Hf substituting for Zr (15-fold site) in Zr3IrN in Cmcm (1 in 18) was studied in vdW-DF-cx, where its density of states within about 0.4 eV of the Fermi level equals 0.610 states/eV per atom. Within GGA-PBEsol, Heusler MnCo₂Si in Fm-3m is found to have a density of states within about 0.4 eV of the Fermi level of 0.383 states/eV per atom, a spin polarisation near the Fermi level of 61.63 % and a largest spin moment on one atom of 2.934 μB. Experiment gives MnCo2Si (Fm-3m) an ordered moment of 3.6 μB (L21, for Mn). Within r2SCAN+SOC, the point defect Sn(Pt) in L11 PtCu (12.5% Sn substitution) is found to have a density of states within about 0.4 eV of the Fermi level of 0.372 states/eV per atom. Within r²SCAN, Ag₄Ga₄TeSSe₆ in P1 is found to have a density of states within about 0.4 eV of the Fermi level of 0.154 states/eV per atom. The point defect Ge(P) in AgCuPS₄ in I-4 (sublattice concentration 1/5) was studied in LDA, where its density of states within about 0.4 eV of the Fermi level equals 0.605 states/eV per atom. The neutral point defect V(Pt) (next to 8 Pt and 4 Rh) in Rh₃Pt₅ intermetallic in C2 (32-atom simulation cell) was studied in WC, where its density of states within about 0.4 eV of the Fermi level equals 1.588 states/eV per atom. The point defect Zr(U) in UAgCu₄ intermetallic in F-43m (sublattice concentration 1/4) was studied in r²SCAN (remark: not the ground state; doubtful: the cells may be in different spin or electronic states, so their differences needn't come from the stated change), where its density of states within about 0.4 eV of the Fermi level equals 0.628 states/eV per atom, its spin polarisation near the Fermi level equals 35.08 %, its net spin moment of the cell equals 6.806 μB and its largest spin moment on one atom equals 2.218 μB. Ti15WSn4C8P4 in P3m1 was studied in HISS, where its density of states within about 0.4 eV of the Fermi level equals 0.269 states/eV per atom. Within GGA-PBEsol, the tin germanide Sn₃Ge₂ in Cm is found to have a density of states within about 0.4 eV of the Fermi level of 0.119 states/eV per atom. The neutral point defect Nbᵢ in YNb₂Ru₃ intermetallic in P4/mmm (24-atom simulation cell) was studied in HSE, where its density of states within about 0.4 eV of the Fermi level equals 0.477 states/eV per atom. The point defect B(N) in hafnium indium nitride Hf₂InN in R-3m (sublattice concentration 1/7) was studied in r²SCAN, where its density of states within about 0.4 eV of the Fermi level equals 0.346 states/eV per atom. Fe₃Co₃Pd intermetallic in I4mm was studied in BEEF-vdW, where its density of states within about 0.4 eV of the Fermi level equals 0.813 states/eV per atom, its spin polarisation near the Fermi level equals -58.91 % and its largest spin moment on one atom equals 2.817 μB. The neutral point defect W(Te) (site 2 of 2) in NbW₃Se₆Te₂ in P3m1 (36-atom simulation cell) was studied in rev-vdW-DF2, where its density of states within about 0.4 eV of the Fermi level equals 0.309 states/eV per atom. Hf substituting for Ti (site 1 of 2) in Ti6NbMoC4 in R3m (1 in 12) was studied in GGA-PBEsol, where its density of states within about 0.4 eV of the Fermi level equals 0.719 states/eV per atom. Within r²SCAN, the point defect Co(Fe) in yttrium manganese iron silicide Y₂Mn₃FeSi₄ in P-4m2 (sublattice concentration 1/4) (remark: doubtful) is found to have a density of states within about 0.4 eV of the Fermi level of 0.503 states/eV per atom, a spin polarisation near the Fermi level of -11.77 %, a net spin moment of the cell of 31.27 μB and a largest spin moment on one atom of 2.722 μB. Within GGA-PBEsol, the europium iron oxide EuFeO₃ in Pnma (remark: not the ground state) is found to have a density of states within about 0.4 eV of the Fermi level of 1.769 states/eV per atom, a spin polarisation near the Fermi level of 58.67 % and a largest spin moment on one atom of 6.343 μB.